{"compound": "Sr2Cu3O5", "space_group": "Cmmm", "method": "MS-PBEl", "density of states within about 0.4 eV of the Fermi level [states/eV per atom]": 0.256}
{"compound": "Ca6AuAg (100) surface", "space_group": "#139", "system": "slab thickness = 13.0 Å", "method": "DFT-r2SCAN", "density of states within about 0.2 eV of the Fermi level [states/eV per atom]": 0.882}
{"compound": "InAlAsSb", "space_group": "#156", "system": "neutral In on the As site, supercell of 36 atoms", "method": "DFT-HSE06", "remark": "doubtful: the moment doesn't fit the electron count, so bands are partly filled on this k-mesh", "calculated gap between filled and empty levels [eV]": 0.000, "net spin moment of the cell [μB]": 1.5, "largest spin moment on one atom [μB]": 0.156}
{"compound": "LaYOs4", "space_group": "#216", "method": "DFT-PBEsol", "density of states within about 0.4 eV of the Fermi level [states/eV per atom]": 1.096}
{"compound": "Sc6S5 (110) surface", "space_group": "#12", "system": "slab thickness = 5.2 Å", "method": "DFT-r2SCAN", "mean distance to the nearest neighbour [Å]": 2.488, "distance between the film's outermost nuclei [Å]": 3.908, "shortest distance between two atoms [Å]": 2.424}
{"compound": "anti-rutile dititanium nitride", "system": "vanadium-for-Ti substitution, V doping level: 6.25%", "method": "DFT-PBEsol", "density of states within about 0.4 eV of the Fermi level [states/eV per atom]": 0.507}
{"compound": "Cr4AgZnSe8", "space_group": "#216", "method": "DFT-PBEsol", "magnetic moment [μB/atom]": 0.79}
{"compound": "Ba3Sr5Ti8O24", "space_group": "#123", "system": "neutral Ti on the Sr site (site 2 of 4), 40-atom simulation cell, with respect to the elemental phases", "method": "DFT-PBEsol", "remark": "doubtful: the cell's symmetry or starting geometry may have kept it from a lower structure", "formation energy [eV]": 4.65}
{"compound": "CdAlSbSe (11-20) surface", "space_group": "#160", "system": "slab thickness = 10.8 Å", "method": "DFT-HSE06", "mean distance to the nearest neighbour [Å]": 2.528, "distance between the film's outermost nuclei [Å]": 9.307, "shortest distance between two atoms [Å]": 2.356}
{"compound": "ScZrIr2", "space_group": "#123", "method": "DFT-r2SCAN", "density [g/cm³]": 12.56, "mean distance to the nearest neighbour [Å]": 2.821, "mean distance from Zr to its 14 nearest neighbours [Å]": 3.015}
{"compound": "NbTi5C6", "space_group": "P2/m", "system": "neutral C vacancy (site 2 of 4), 24-atom cell", "method": "DFT-r2SCAN", "mean outward shift of the defect site's first shell of neighbours [Å]": 0.083, "largest shift of a host atom [Å]": 0.087}
{"compound": "VSnO2 (11-20) surface", "space_group": "#166", "system": "slab thickness = 9.1 Å", "method": "DFT-HSE06", "work function [eV]": 3.76}
{"compound": "Mg2Hg5Te7", "space_group": "#8", "method": "DFT-HSE06", "calculated widest gap near the Fermi level [eV]": 0.355, "calculated gap between filled and empty levels [eV]": 0.355}
{"compound": "Lu3ScCS3", "space_group": "#38", "method": "DFT-r2SCAN", "density [g/cm³]": 7.783, "mean distance to the nearest neighbour [Å]": 2.518, "lattice constant a [Å]": 3.667, "lattice constant b [Å]": 10.48, "lattice constant c [Å]": 7.530, "mean distance from Sc to its 6 nearest neighbours [Å]": 2.614}
{"compound": "Cu2HgSnSe3S", "space_group": "#8", "method": "DFT-r2SCAN", "mean distance from Se to its 4 nearest neighbours [Å]": 2.531, "mean distance from S to its 4 nearest neighbours [Å]": 2.406}
{"compound": "Ba3Zn2Ge4", "space_group": "C2/m", "system": "(110) surface, 8.2 Å film", "method": "r2SCAN+rVV10", "surface energy [J/m2]": 0.83}
{"compound": "GaAl4P4As (010) surface", "space_group": "#8", "system": "slab thickness = 3.9 Å", "method": "DFT-PBEsol", "calculated band gap [eV]": 2.01}
{"compound": "NbW2 (10-10) surface", "space_group": "#164", "system": "slab thickness = 7.8 Å", "method": "MS-B86bl", "work function [eV]": 3.79}
{"compound": "wurtzite-derived Mg2PN3", "system": "Bi-for-P substitution, substitution level 1/8", "method": "DFT-r2SCAN", "remark": "doubtful", "substitution energy [eV]": 7.12}
{"compound": "V7Co (100) surface", "space_group": "#139", "system": "slab thickness = 8.2 Å", "method": "DFT-r2SCAN", "mean distance to the nearest neighbour [Å]": 2.442, "distance between the film's outermost nuclei [Å]": 6.282, "shortest distance between two atoms [Å]": 2.341}
{"compound": "CuO2Br", "space_group": "#166", "method": "DFT-PBEsol", "density of states within about 0.2 eV of the Fermi level [states/eV per atom]": 0.672, "mean Fermi velocity [10⁵ m/s]": 2.968, "spin polarisation near the Fermi level [%]": -7.09, "largest spin moment on one atom [μB]": 0.263}
{"compound": "Pb2Sn4S3Se3", "space_group": "P-3m1", "system": "(10-10) surface, 10.8 Å film", "method": "HSE12", "calculated band gap [eV]": 0.89}
{"compound": "Ta3ZnC2", "space_group": "#194", "system": "N-for-C substitution, substitution level 1/16", "method": "DFT-HSE06", "substitution energy [eV]": -0.42}
{"compound": "Ca3Pd2Ag", "space_group": "#123", "method": "DFT-r2SCAN", "density of states within about 0.4 eV of the Fermi level [states/eV per atom]": 0.379}